Within GGA-PBEsol, Nb8TaAl3Mo4 (space group Pm-3m) is found to have an average volume per atom of 16.6 Å³/atom.
Within HSE06+D3, Al₄Ga₄Te₃SeS₄ (space group P3m1) is found to have an average volume per atom of 26.0 Å³/atom.